Computed values

According to r²SCAN on HSE06 geometries, Au on Si's site next to S on Si's site in diamond cubic Si (Fd-3m) (charge 0, spin 1/2, about Cs symmetry, nucleus: Si with 3 Si at 2.32 to 2.36 Å and 1 Au at 2.38 Å, 2.38 Å from the atom with the most spin, mean of 2 alike) (remark: the isotropic part lacks core polarization) has an isotropic part of the ²⁹Si hyperfine tensor of -111 MHz and a ²⁹Si dipolar hyperfine coupling T (A∥ = a_iso + 2T) of -20.9 MHz. At the PBEsol on HSE06 geometries level, S on O's site next to a vacancy of Si in alpha-quartz SiO2 (P3221) (charge +1, spin 1/2, about C1 symmetry, nucleus: Si with 4 O at 1.59 to 1.64 Å, 2.99 Å from the atom with the most spin) (remark: this charge is never the stable one; the isotropic part lacks core polarization) shows an isotropic part of the ²⁹Si hyperfine tensor of 11.7 MHz and a ²⁹Si dipolar hyperfine coupling T (A∥ = a_iso + 2T) of -1.67 MHz. According to r²SCAN on HSE06 geometries, the Si_La-O_i associate in hexagonal La2O3 (P-3m1, trigonal) (charge +2, spin 1/2, about Cs symmetry, nucleus: Si with 4 O at 1.65 to 1.68 Å, part of the defect, 2.96 Å from the atom with the most spin) (remark: the isotropic part lacks core polarization) has an isotropic part of the ²⁹Si hyperfine tensor of 1.60 MHz and a ²⁹Si dipolar hyperfine coupling T (A∥ = a_iso + 2T) of -0.39 MHz. According to r²SCAN on HSE06 geometries, a Sc_Si center in sinoite (Si2N2O) (charge 0, spin 1/2, about C1 symmetry, nucleus: Si with 1 O at 1.62 Å and 3 N at 1.71 to 1.75 Å, 1.75 Å from the atom with the most spin) (remark: the isotropic part lacks core polarization) has an isotropic part of the ²⁹Si hyperfine tensor of 25.9 MHz and a ²⁹Si dipolar hyperfine coupling T (A∥ = a_iso + 2T) of 0.19 MHz. According to HSE06, the Ti_Hf-V_Hf associate in HfSiO4 (I4_1/amd, tetragonal) (charge -1, spin 1/2, about C1 symmetry, nucleus: Si with 4 O at 1.58 to 1.66 Å, 3.21 Å from the atom with the most spin) (remark: this charge is never the stable one; the isotropic part lacks core polarization) has an isotropic part of the ²⁹Si hyperfine tensor of 1.14 MHz and a ²⁹Si dipolar hyperfine coupling T (A∥ = a_iso + 2T) of -0.37 MHz. According to HSE06, the complex formed by a magnesium dopant on a silicon site and a vanadium dopant on a silicon site in 4H-SiC (4H polytype, charge 0, spin 1/2, on the hexagonal site of Si and the quasi-cubic site of Si, about C1 symmetry, nucleus: Si with 4 C at 1.85 to 1.89 Å, 1.85 Å from the atom with the most spin, the lower in isotropic coupling's size of 2 such) (remark: the isotropic part lacks core polarization) has an isotropic part of the ²⁹Si hyperfine tensor of 24.8 MHz and a ²⁹Si dipolar hyperfine coupling T (A∥ = a_iso + 2T) of 0.40 MHz. According to DD-PBE0 on HSE06 geometries, an Os_Si center in β-Si3N4 (P6_3/m, hexagonal) (charge -1, spin 1/2, about Cs symmetry, nucleus: Si with 4 N at 1.68 to 1.76 Å, 2.97 Å from the atom with the most spin, mean of 2 alike) (remark: the isotropic part lacks core polarization) has an isotropic part of the ²⁹Si hyperfine tensor of -24.1 MHz and a ²⁹Si dipolar hyperfine coupling T (A∥ = a_iso + 2T) of -1.27 MHz. According to r²SCAN on HSE06 geometries, the Be_Ga-Si_Ga associate in beta-Ga2O3 (C2/m, monoclinic) (charge +1, spin 1/2, on the Ga site with 4 O at a mean 1.84 Å and the Ga site with 4 O at a mean 1.84 Å, about Cs symmetry, nucleus: Si with 4 O at 1.64 to 1.65 Å, part of the defect, 3.22 Å from the atom with the most spin) (remark: the isotropic part lacks core polarization) has an isotropic part of the ²⁹Si hyperfine tensor of 0.79 MHz and a ²⁹Si dipolar hyperfine coupling T (A∥ = a_iso + 2T) of -0.45 MHz. At the PBEsol on HSE06 geometries level, interstitial Mn in zinc-blende SiGe (F-43m) (an ordered alloy, charge 0, spin 3/2, about C3v symmetry, nucleus: Si with 4 Ge at 2.40 Å, 4.59 Å from the atom with the most spin, mean of 6 alike) (remark: the ground state is unsure; the isotropic part lacks core polarization) shows an isotropic part of the ²⁹Si hyperfine tensor of 0.29 MHz and a ²⁹Si dipolar hyperfine coupling T (A∥ = a_iso + 2T) of -0.30 MHz. According to HSE06, In on Hf's site next to Si on Hf's site in monoclinic HfO2 (P21/c) (charge 0, spin 1/2, about C1 symmetry, nucleus: Si with 5 O at 1.67 to 1.84 Å, part of the defect, 1.73 Å from the atom with the most spin) (remark: a lower, rearranged state exists; the isotropic part lacks core polarization) has an isotropic part of the ²⁹Si hyperfine tensor of 20.5 MHz and a ²⁹Si dipolar hyperfine coupling T (A∥ = a_iso + 2T) of -0.47 MHz.